hydroxylated (0001) surface of wurtzite ZnO with 5.6 bridging OH groups per nm², surface Zn atom (bonded to 3 O, and to F of the adsorbate; 1.4 Å below the adsorbate-free surface's top heavy atom) beside intact adsorbed MoF6, at a coverage of 0.92/nm²
functional: HSE06 ΔSCF on r2SCAN+rVV10 geometries
remark: its lab check passed, but had no case like this; the slab has an unscreened polarization field; partly dissociated, with a bond stretched by over 18%; the slab's own field lowers the top's lines by roughly 0.2 eV against the substrate's; its calibration, in a metal, may not carry over; a bond of the surface opens
BE(Zn 2p3/2) relative to E_vac of the surface prior to adsorption (single-line experimental calibration): 1024.04 eV